Calculated properties

| Crystal | Space group | Case | Theory | Result |
|---|---|---|---|---|
| NbSnS$_{2}$Se$_{2}$ | P$\bar{6}$m2, no. 187 | at 1 GPa | HSE06+D3(BJ) | min. optical phonon freq. at Γ (imag. as negative) 17.82 cm^-1 |
| ordered Mg$_{0.5}$Hg$_{0.5}$Te | P3m1, no. 156 | - | PET-MAD-S 1.6 (machine-learned potential) | modulus of rigidity (Hill average) 13.77 GPa; E$_{VRH}$ 36.79 GPa; elastic stiffness c11 57.42 GPa; elastic stiffness c12 30.83 GPa; elastic stiffness c13 23.37 GPa; elastic stiffness c33 65.28 GPa |